Computed values

According to binary-encounter-Bethe (BEB) theory on Hartree-Fock orbitals with an ωB97M-V threshold, gaseous AuF3 (name: gold trifluoride) (remark: not checked against measurements; Hartree-Fock's electronic state may differ from DFT's) has a total ionisation cross section σ_ion for 200 eV electrons of 6.91 Å², a total ionisation cross section σ_ion for 500 eV electrons of 4.61 Å² and a total ionisation cross section σ_ion for 1000 eV electrons of 2.95 Å².

According to HSE06-D3(BJ)//r2SCAN+rVV10, the etch step (*Si)2SiF2 + HF(g) → (*Si)SiF3 + *SiH (HF breaking the Si-Si back bond; once the site has reacted with 1 F2) on Si(111) terminated with one F per outermost Si atom (surface unit cell of 1.15 nm²) (remark: r2SCAN+rVV10 missed its lab check on barriers; an adsorbed atom starts beneath the surface) has an energy barrier from the adsorbed state of 1.38 eV, an ETS relative to the separated reactants of 1.25 eV and an overall energy barrier (largest energy rise from any state to any later state) of 1.38 eV.

According to PBE0-D3(BJ)//ωB97X-D3(BJ), the gas-phase dissociative ionization e⁻ + GaMe2(OPh) → GaMe2⁺ + OPh + 2 e⁻ (remark: not checked against measurements) has a 0 K thermochemical threshold energy of 9.24 eV.

According to RPBE//r2SCAN+rVV10, the etch reaction MgCl2(s) + 2 PEt3(g) → MgCl2(PEt3)2(g) of bulk MgCl2 [R-3m] (remark: only r2SCAN+rVV10 has a lab check's verdict) has an energy change of the overall reaction per etched atom of 0.07 eV.

At the optB88-vdW//rev-vdW-DF2 level, CCHCHCC_ads → CHCHCC_ads + C_ads on Mo₂N(001) (β phase, Mo/N surface termination) (remark: the same calculation in rev-vdW-DF2 missed its lab check) shows an activation barrier relative to the adsorbed reactant of 0.94 eV.

According to LAK with a full core hole on r2SCAN geometries, an O atom (neighbours Zn at 1.93 Å (which has 4 O), Zn at 1.94 Å (4 O), Zn at 1.94 Å (4 O), In at 2.16 Å (6 O)) in amorphous 1:1:4 indium-gallium-zinc oxide (pristine, quenched model 2, 1 eV broadening, energies calibrated against the measured ZnO peak) (remark: such values missed their lab check; a learned potential made the glass) has an O K-edge XANES onset energy at σ = 0.25 Mb of 532.15 eV, an absorption-weighted mean photon energy ⟨E⟩ at the O K edge from 528 to 548 eV of 538.96 eV, a location of the 1st of 4 maxima in the O K-edge absorption cross-section of 534.6 eV, an energy position of oxygen K-edge XANES peak 2 of 4 of 536.6 eV, a position of the 3rd of 4 oxygen K-edge X-ray absorption peaks of 538.0 eV and a 4th peak energy in O K-XANES (of 4 peaks) of 541.6 eV.

According to RPBE, Y(Al) in L12 scandium trialuminide [No. 221] (remark: not checked against measurements) has a minimum principal component of the elastic dipole tensor (positive = expansive) of 10.5 eV, an intermediate principal elastic dipole component (sign convention: positive = expansive) of 11.3 eV and a maximum eigenvalue of the elastic dipole tensor Pij (positive = expansive) of 11.3 eV.

According to RPBE-D3//r2SCAN+rVV10, (2,4-dimethylpentadienyl)(ethylcyclopentadienyl)ruthenium adsorbed on hydroxylated anatase TiO2(001), with 4.7 terminal OH per nm² (adsorbed as the whole molecule, 0.78 per square nanometre) (remark: not checked against measurements; the real surface's reconstruction is left out) has an E_ads (negative for stable adsorption) of -1.22 eV.

According to r2SCAN+rVV10, the etch step *Al + *Cl → AlCl(g) (the Al is an adatom, and takes Cl from the terrace) on RuAl(110) bearing 1.0 Cl per nm² on the terrace (surface unit cell of 1.00 nm²) (remark: r2SCAN+rVV10's magnetism here may be an artefact) has a qTS(Al) of the reacting atom (Bader) of 1.44 e and a qTS(Cl) of the reacting atom (Bader) of -0.82 e.

At the one-shot HSE06 on r2SCAN+rVV10 orbitals and geometries level, a vacuum-separated Hf₀.₅Zr₀.₅O₂ (001) slab containing 4 cation planes and constructed from the non-centrosymmetric orthorhombic structure (space group Pca2_1) (polar direction c, Hf/Zr/Hf/Zr plane sequence, per 26 Å² cell the positive face gains 1 F⁻ and the negative face has as many O replaced with F) (remark: not checked against measurements; the k-mesh can miss a band edge) shows an electron affinity from the bulk CBM at the positive polar surface of 1.85 eV and an EA (bulk band edge, negative polar face) of 2.87 eV.

At the CCSD(T)//ωB97X-D3(BJ) level, the gas-phase dissociative ionization e⁻ + InMe2(OMe) → InMe2⁺ + OCH3 + 2 e⁻ (remark: not checked against measurements) shows a 0 K thermochemical threshold energy of 9.34 eV.

According to HSE06, vacant O site near the boundary between non-crystalline Al₂O₃ and non-crystalline InGa₃Zn₂O₈ (d = 0.4 Å from interface 2 into a-Al₂O₃, first shell 2 Al / 1 Ga / 1 In) (remark: one site in one model; one charge is only metastable; a nearby site is lower; a lower state of another sort isn't counted; includes a wider rearrangement of the stack; not converged with the cell's size; a lower structure may be missing; this method missed its lab check; includes rebonding) has a mass-weighted displacement ΔQ between charge states +2 and 0 of 23.3 amu^½ Å.

According to r2SCAN, P(Zn) in IGZO [No. 160] (ordered host, defect in charge state +3) has a P displacement from the ideal lattice site of 0.28 Å.

At the LAK on r2SCAN geometries level, an O atom (bonded to 1 In, 1 Ga and 2 Zn; 2.68 Å from the defect) at an O vacancy holding two H (charge 0; as two H on metals; the missing O was bonded to 1 In, 1 Ga and 1 Zn; nearest metals Zn at 1.9 Å, Ga at 1.9 Å, In at 2.3 Å, Zn at 3.4 Å and Zn at 3.5 Å) in amorphous 5:1:6 indium-gallium-zinc oxide (remark: such values missed their lab check; a learned potential made the glass) shows a C_Q (e²qQ/h) of ¹⁷O of 2.77 MHz.

At the harmonic transition-state theory on rev-vdW-DF2 level, the reaction Hf(NH)I* → HfNI* + H* on Hf/N-terminated HfN(100) (remark: this method missed its lab check on barriers; the program warned about an electronic state; the barrier may be too low, as DFT didn't follow the whole path) shows a log10(kf/s⁻¹) at 200 °C of 2.4, a log10(kf/s⁻¹) at 300 °C of 4.2, a log10(kf/s⁻¹) at 400 °C of 5.5 and a log₁₀(k_−1/s⁻¹), reverse step, per site with θ = 1 for each reacting adsorbate, T = 300 °C of 7.4.

At the rev-vdW-DF2//r2SCAN+rVV10 level, Zr(OiPr)4 adsorbed on hydroxylated α-Al2O3(0001), with 15.3 bridging OH per nm² (adsorbed as the whole molecule, 0.73 per square nanometre) (remark: not checked against measurements; counts from the monomer, though the vapour can be largely dimers) shows an E_ads (negative for stable adsorption) of -1.82 eV.

According to r2SCAN-D4//ωB97X-D3(BJ), the gas-phase dissociative electron attachment e⁻ + MoO2(OEt) → MoO2⁻ + OEt (remark: not checked against measurements; a structure keeps a stray imaginary mode) has a 0 K thermochemical threshold energy of 2.40 eV.

At the HSE06 level, interstitial N in CaF2 [Fm-3m] (with the pure elements as reservoirs) (remark: a lower state may be missing; not checked against measurements) shows a defect formation energy at mid-gap of 7.12 eV, a most stable charge state with the Fermi level at midgap of 0.00 e, a formation energy E_f of the defect with charge +3 for a Fermi level at the top of the valence band of 0.83 eV, a formation energy E_f of the defect with charge +2 for a Fermi level at the top of the valence band of 1.25 eV, a formation energy E_f of the defect with charge +1 for a Fermi level at the top of the valence band of 3.29 eV and a formation energy E_f of the defect with charge 0 for a Fermi level at the top of the valence band of 7.12 eV.

According to r2SCAN+rVV10, the reaction HfCl4 → HfCl3* + Cl* on bare a-HfO₂ (1.19 nm² surface unit cell) (remark: not checked against measurements; one patch of a glass that a learned potential made; other bonds change too) has an energy change of reaction from isolated reactants to adsorbed products of -3.98 eV.

At the HSE06 on r2SCAN geometries level, a Ga atom (bonded to 4 O; to 5 O without the defect; 2.36 Å from the defect) at an O vacancy (charge +2; the missing O was bonded to 1 In, 2 Ga and 1 Zn; nearest metals Ga at 2.4 Å, Zn at 2.5 Å, In at 2.5 Å, Ga at 2.8 Å and Ga at 3.6 Å) in amorphous 1:2:1 indium-gallium-zinc oxide (remark: such values missed their lab check; a learned potential made the glass) shows a C_Q (e²qQ/h) of ⁷¹Ga of 15.2 MHz.

At the harmonic transition-state theory on r2SCAN+rVV10//rev-vdW-DF2 level, ZnF* + * → Zn* + F* on Ru(0001), with * a surface site (remark: the same calculation in rev-vdW-DF2 missed its lab check on barriers) shows a log10(kf/s⁻¹) at 200 °C of 8.0, a log10(kf/s⁻¹) at 300 °C of 8.7, a log10(kf/s⁻¹) at 400 °C of 9.2 and a log₁₀(k_−1/s⁻¹), reverse step, per site with θ = 1 for each reacting adsorbate, T = 300 °C of 10.3.

According to HSE06, Cl on C's site next to a vacancy of C in 4H-SiC [P63mc] (in its lowest form at each charge) (remark: not checked against measurements) has a formation enthalpy change ΔHf of the defect (q = +2, EF = E_VBM) at -1.5% hydrostatic volumetric strain of 166 meV, a formation enthalpy change ΔHf of the defect (q = +2, EF = E_VBM) at +1.5% hydrostatic volumetric strain of -174 meV, a change in defect formation energy at -2% biaxial strain in the (001) plane for charge state +2, with the Fermi level at the VBM of 468 meV, a change in defect formation energy at +2% biaxial strain in the (001) plane for charge state +2, with the Fermi level at the VBM of -291 meV, a ΔE_form (-1% strain, uniaxial stress ∥ [100], q = +2, EF at VBM, most stable orientation) of 74 meV and a ΔE_form (+1% strain, uniaxial stress ∥ [100], q = +2, EF at VBM, most stable orientation) of -129 meV.

At the HSE06 (relaxed in HSE06) + transition-state theory with r2SCAN prefactors level, V_O defect in amorphous In-Ga-Zn oxide, In/Ga/Zn = 1/3/2 (number of atoms: 168, sample index: 6) (remark: a learned potential made the glass; not checked against measurements) shows a log10 D (cm²/s) at 100 °C, q = +2 of -25.8, a log10 D (cm²/s) at 200 °C, q = +2 of -20.9, a log10 D (cm²/s) at 300 °C, q = +2 of -17.7 and a log10 D (cm²/s) at 400 °C, q = +2 of -15.4.

At the RPBE + dilute-defect thermodynamics level, Ni₅Al₃ [No. 65] (0.2 at.% Ni excess, a < b) (remark: the same calculation in r2SCAN missed its lab check on diffusion in compounds; a lower form of the defect may exist) shows a Q_eff ∥ c (300 °C, Ni antisite-vacancy pair, formation + migration) of 2.47 eV.

At the LAK on r2SCAN geometries level, 4H-SiC (P63mc) with B on 1.56% of the C sites (7.6×10²⁰ cm⁻³) (periodic array of neutral dopants, site beside 4 Si (quasi-cubic), at the undoped r2SCAN lattice, site symmetry 3m, no spin-orbit coupling) (remark: not checked against measurements; another form is close in energy, and other methods may prefer it; its carriers are neither clearly free nor bound; the valence band edge is ill-defined) shows a computed centre of gravity of the minority-spin impurity band in the band gap above the top of the valence band of 0.17 eV, a computed lowest energy of the in-gap impurity band in the minority-spin channel with respect to the valence band edge of 0.07 eV, a computed upper limit of the minority-spin band of impurity gap states above the valence-band maximum (VBM) of 0.29 eV, a minority-spin in-gap impurity band filling of 41 %, a percentage boron character of the dopant-induced in-gap band in the minority spin channel of 16 % and a weight on the first coordination shell of B of the minority-spin impurity band (IB) within the bandgap of 16 %.

According to rev-vdW-DF2 on r2SCAN+rVV10 geometries, the reaction Si-Si + H2 → Si-H + H-Si of one molecule with one Si-Si bond in a-Si:H with C_H = 10 at.% (simulation cell: H₁₂Si₁₀₈) (at one 2.43 Å bond picked for a low product, with the attacked Si bonded to 4 Si, and the leaving Si to 4 Si at angles of 62°, 91° and 119° to the bond) (remark: not checked against measurements; a learned potential made the glass; some cells of the glass have a lower form) has an E(pre-reaction complex) − E(empty glass) − E(free molecule) of 0.25 eV.

According to ωB97M-V//PBE0-D3(BJ), the gas-phase reaction ZnH(nPr) → Zn + C3H8 (remark: not checked against measurements) has a ΔH(298 K) of reaction of -44.7 kJ mol⁻¹, a Gibbs free energy of reaction at 298 K and 1 bar of -74 kJ mol⁻¹, a Gibbs free energy of reaction at 500 K and 1 bar of -94 kJ mol⁻¹ and a Gibbs free energy of reaction at 700 K and 1 bar of -113 kJ mol⁻¹.

At the rev-vdW-DF2 level, the reaction Si(CH3)2(N(C(CH3)(NCH(CH3)2))(CH(CH3)2))* → iPr-amd* + Si(CH3)2* on Cu(111) (iPr-amd: N,N'-diisopropylacetamidinate) (remark: not checked against measurements) shows a reaction energy with each species adsorbed separately of 0.37 eV.

At the B2GP-PLYP-D3(BJ)//ωB97X-D3(BJ) level, dissociative electron attachment to gas-phase CHF₂O yielding H⁻ and COF₂ (parent molecule: difluoromethoxy radical) (remark: not checked against measurements) shows a 0 K thermochemical threshold energy of -0.40 eV.

At the r2SCAN level, a Ga atom (bonded to 5 O at 1.87 to 1.96 Å) in In-Ga-O in the amorphous phase (In:Ga at. ratio 1:2) (pristine, quenched model 2) (remark: such values missed their lab check; a learned potential made the glass) shows a C_Q (e²qQ/h) of ⁷¹Ga of -11.0 MHz and an asymmetry ηQ of the quadrupole coupling tensor of 0.51.

At the r2SCAN + one-dimensional multiphonon theory with HSE06 coupling level, V(O) in α-quartz silicon(IV) oxide (total magnetic moment 1 μB for q = +1 and 0 μB for q = 0, metastable configuration at q = 0) (remark: one charge is never the lowest (negative U); from an extrapolated curve; other routes probably dominate; such values missed their lab check badly, and real capture can be far faster) shows a direct NMP electron capture cross section, 300 K, charge state +1 of 2.2e-14 cm².

At the optB88-vdW//r2SCAN+rVV10 level, the reaction Ta(NtBu)(NMe2)3 → Ta(NMe2)3* + NtBu* (Ta(NtBu)(NMe2)3 = (tert-butylimido)tris(dimethylamido)tantalum) on bare W(110) (1.13 nm² cell) (remark: r2SCAN+rVV10 missed its lab check on barriers; crowded by its periodic images) shows a reaction barrier from the adsorbed state of 0.83 eV and an apparent activation energy relative to the separated reactants of -3.17 eV.